Computed values

Sr2Ni3PdSn4 (P-4m2) | r2SCAN meta-GGA | hyperbolic window width 0.00 eV | avg. Im ε_inter for λ from 800 to 2500 nm 38
Hf2TiAg (P4/mmm) | r2SCAN meta-GGA | DOS at the Fermi level 0.79 per eV per atom
ThRhGa (P-62m) | r2SCAN meta-GGA | ħω_p (intraband, unscreened) 3.33 eV | smallest principal value of unscreened ħω_p 3.03 eV | position of the lowest plasmon resonance 14.67 eV | solar absorptivity of the opaque material 43 % | fraction of daylight transmitted by a 10-nm-thick film 25 % | hyperbolic window width 0.00 eV
Tl2USb2S6 (P-1) | r²SCAN+rVV10 | electron effective mass 16.00 m₀
La2Al2Ge2C (C2/m) | r2SCAN meta-GGA | E_form -0.6 eV per atom
CaRuPtGe2 (I-4m2) | r2SCAN meta-GGA | resistivity × MFP, worst axis 21.8 ×10⁻¹⁶ Ω m²
Ag2Cd3Cl8 (C2/m) | r²SCAN+rVV10 | nearest-neighbour bond length d(Ag–Cl) 2.51 angstrom | nearest-neighbour bond length d(Cd–Cl) 2.59 angstrom
Rh2AuSn4 (R-3m) | r2SCAN meta-GGA | volume-normalized absorption cross section of a small nanosphere in water (400–700 nm) 15 μm²/μm³ | volume-normalized absorption cross section of a small nanosphere in water (700–1350 nm) 6.4 μm²/μm³
aurostibite (gold diantimonide) | r2SCAN meta-GGA | K0 82 GPa
K2PuSbS4 (P2/m) | r²SCAN+rVV10 | magnitude of ms(Pu) with SOC 4.54 μB
Pt2ZnIn2 (Immm) | r2SCAN meta-GGA | nearest-neighbour bond length d(Pt–Zn) 2.52 angstrom | nearest-neighbour bond length d(Pt–In) 2.82 angstrom
La3Al4Si2 (C2/m) | r2SCAN meta-GGA | elastic constant C11 142 GPa | elastic constant C12 42.5 GPa | elastic constant C13 27.8 GPa | elastic constant C22 170 GPa | elastic constant C23 42.9 GPa | elastic constant C33 158 GPa
Sc2IrAl (P4/mmm) | r2SCAN meta-GGA | DOS at the Fermi level 0.51 per eV per atom
Pt8Ga2Sb (C2/m) | r2SCAN meta-GGA | DOS at the Fermi level 0.46 per eV per atom
TlAg2IrCl6 (R-3) | r²SCAN+rVV10 | in-plane (ab) hole effective mass 1.5 m₀ | effective mass of holes in the c direction 5.4 m₀
Ca2AgAu4Si3 (P-4m2) | r2SCAN meta-GGA | nearest-neighbour bond length d(Au–Si) 2.37 angstrom | nearest-neighbour bond length d(Ag–Au) 2.66 angstrom | nearest-neighbour bond length d(Ca–Au) 3.26 angstrom
Hg3Tl6Se2S (C2/m) | r²SCAN+rVV10 | partial DOS of Hg 5d states at EF per eV and Hg atom 0.00 | partial DOS of Tl 6s states at EF per eV and Tl atom 0.013 | partial DOS of Tl 6p states at EF per eV and Tl atom 0.048 | partial DOS of Se 4p states at EF per eV and Se atom 0.020 | partial DOS of S 3p states at EF per eV and S atom 0.023
Fe2HfGe (Fm-3m) | r2SCAN meta-GGA | Pugh ratio (K/G) 1.26 | longitudinal sound velocity 5.25 km s⁻¹ | transverse acoustic velocity 3.27 km s⁻¹ | mean sound velocity vm 3.60 km s⁻¹ | θ_Debye 455 K | minimum phonon thermal conductivity 1.2 W m⁻¹ K⁻¹
Y2PdSn2 (C2/m) | r2SCAN meta-GGA | E_form -0.9 eV per atom
Ag7IrF12 (P-1) | r2SCAN meta-GGA | mean Bader charge on silver atoms 0.85 e | mean Bader charge on iridium atoms 2.12 e | mean Bader charge on fluorine atoms -0.68 e
La2MgN (R3m) | r²SCAN+rVV10 | cell volume per atom 26 Å^3/atom
MoMn2B4 (Immm) | r2SCAN meta-GGA | interband ε2 at 0.5 eV 48 | interband ε2 at 0.75 eV 36 | interband ε2 at 1 eV 32 | interband ε2 at 1.25 eV 29 | interband ε2 at 1.5 eV 27 | interband ε2 at 2 eV 22
Ac2ZnMnO6 (C2/m) | r²SCAN+U shifted to the HSE06 gap | refractive index at 589 nm for light polarized at 39° to a 2.37 | refractive index for 589 nm light polarised at an angle of 15° to the b-axis 2.38 | index of refraction along c at a wavelength of 589 nm 2.39
Rb5CuP2 (P6_3/mmc) | r²SCAN+rVV10 | ⟨V_Bader⟩(Rb) 31.4 Å^3 | ⟨V_Bader⟩(Cu) 24.7 Å^3 | ⟨V_Bader⟩(P) 46.2 Å^3
Sc2SbO (Pmmn) | r2SCAN meta-GGA | elastic constant C44 30.8 GPa | elastic constant C55 32.9 GPa | elastic constant C66 91.2 GPa
MgO (magnesia) (P3m1) | r2SCAN meta-GGA | 2p orbital population per O atom (occupied states) 5.5 | centre of gravity of the occupied O 2p states with respect to the top of the valence band -1.16 eV
Ti2V2Mo (C2/m) | r2SCAN meta-GGA | shear modulus 42.2 GPa | Young's modulus E 114 GPa | Poisson's ratio 0.35 | mass per unit volume 6.39 g/cm3 | B 128 GPa | A^U 1.8
TiV2Sn (P4_2/mmc) | r2SCAN meta-GGA | magnetic moment per atom 0.0 μB per atom
RbVO2(IO3)2 (P-1) | r²SCAN shifted to the HSE06 gap | refractive index in the long-wavelength limit 1.95 | high-frequency dielectric constant ε∞ 3.81 | refractive index at 589 nm 2.01 | long-wavelength Δn 0.117 | Δn(589 nm) 0.125 | Abbe number 25
BaIr2AsP (I4mm) | r2SCAN meta-GGA | interband ε2 at 3 eV 9.6 | interband ε2 at 5 eV 7.4
Cu2NiGeO4 (P2/m) | r²SCAN+U shifted to the HSE06 gap | computed absorption threshold measured from the band-gap energy 0.98 eV | photon energy hν at the 10 per micron onset of direct absorption 3.78 eV | direct absorption coefficient at 589 nm 0.00 per μm | ideal solar cell efficiency for a 0.5 μm thick absorber with direct absorption only 3.0 %
KNaCoCl4 (P2_1/m) | r²SCAN+U+rVV10 shifted to the HSE06 gap | refractive index nb at 589 nm 1.65 | refractive index n for 589 nm light polarised at 11° to the c axis 1.66 | refractive index at 589 nm for light polarized at 29° to a 1.67